{"compound": "gas-phase reaction WCl5 + Si(OCH3)(OSiH3)3 → W(OSi(OSiH3)3)Cl4 + CH3Cl", "system": "second reactant: a molecular model of a methoxy group; surface modeled: silica", "method": "ωB97M-V//ωB97X-D3(BJ)", "Eckart tunneling correction factor for the highest transition state at 100 °C": 1.5, "Eckart tunneling correction factor for the highest transition state at 200 °C": 1.3, "Eckart tunneling correction factor for the highest transition state at 300 °C": 1.2, "Eckart tunneling correction factor for the highest transition state at 400 °C": 1.1}
{"compound": "gas-phase abstraction Ir(acac)(cod) + OH → Ir(cyclo[CH2CH2CHCHCH2CHCHCH])(acac) + H2O", "system": "acac: acetylacetonate, cod: 1,5-cyclooctadiene", "method": "ωB97M-V//ωB97X-D3(BJ)", "Eckart tunneling correction factor for the highest transition state at 100 °C": 1, "Eckart tunneling correction factor for the highest transition state at 200 °C": 1, "Eckart tunneling correction factor for the highest transition state at 300 °C": 1, "Eckart tunneling correction factor for the highest transition state at 400 °C": 1}
{"compound": "gas-phase reaction Ru(C2H5)Cp(CO) + HOSiH2OSiH2OH → RuH(OSiH2OSiH2OH)(C2H5)Cp(CO)", "system": "second reactant: a molecular model of a pair of neighbouring silanols; surface modeled: silica", "method": "ωB97M-V//ωB97X-D3(BJ)", "Eckart tunneling correction factor for the highest transition state at 100 °C": 2.6, "Eckart tunneling correction factor for the highest transition state at 200 °C": 1.8, "Eckart tunneling correction factor for the highest transition state at 300 °C": 1.5, "Eckart tunneling correction factor for the highest transition state at 400 °C": 1.3}
{"compound": "gas-phase reaction Si(CH3)3(NHSi(CH3)3) + SiH3NHSiH3 → Si(CH3)3(N(SiH3)2) + Si(CH3)3(NH2)", "system": "second reactant: a molecular model of an imide bridge; surface modeled: silicon nitride", "method": "ωB97M-V//ωB97X-D3(BJ)", "Eckart tunneling correction factor for the highest transition state at 100 °C": 1, "Eckart tunneling correction factor for the highest transition state at 200 °C": 1, "Eckart tunneling correction factor for the highest transition state at 300 °C": 1, "Eckart tunneling correction factor for the highest transition state at 400 °C": 1}
{"compound": "protolytic elimination of HF from WOF4 + HI to form WOF3I in the gas phase", "method": "ωB97M-V//ωB97X-D3(BJ)", "Eckart tunneling correction factor for the highest transition state at 100 °C": 1.3, "Eckart tunneling correction factor for the highest transition state at 200 °C": 1.2, "Eckart tunneling correction factor for the highest transition state at 300 °C": 1.1, "Eckart tunneling correction factor for the highest transition state at 400 °C": 1.1}
{"compound": "gas-phase silylation MoO2(acac)2 + Si2H6 → MoO2(SiH3)(acac) + SiH3OC(CH3)(CHC(CH3)(O))", "system": "acac: acetylacetonate", "method": "ωB97M-V//ωB97X-D3(BJ)", "Eckart tunneling correction factor for the highest transition state at 100 °C": 1, "Eckart tunneling correction factor for the highest transition state at 200 °C": 1, "Eckart tunneling correction factor for the highest transition state at 300 °C": 1, "Eckart tunneling correction factor for the highest transition state at 400 °C": 1}
{"compound": "gas-phase oxygen atom transfer reaction RhCl(PF3) + N2O → RhOCl(PF3) + N2", "method": "ωB97M-V//ωB97X-D3(BJ)", "Eckart tunneling correction factor for the highest transition state at 100 °C": 1.3, "Eckart tunneling correction factor for the highest transition state at 200 °C": 1.1, "Eckart tunneling correction factor for the highest transition state at 300 °C": 1.1, "Eckart tunneling correction factor for the highest transition state at 400 °C": 1.1}
{"compound": "gas-phase ligand exchange between WF6 and Al(CH3)2Cl to form WClF5 and Al(CH3)2F", "method": "ωB97M-V//ωB97X-D3(BJ) (ωB97X-V for some structures)", "Eckart tunneling correction factor for the highest transition state at 100 °C": 1, "Eckart tunneling correction factor for the highest transition state at 200 °C": 1, "Eckart tunneling correction factor for the highest transition state at 300 °C": 1, "Eckart tunneling correction factor for the highest transition state at 400 °C": 1}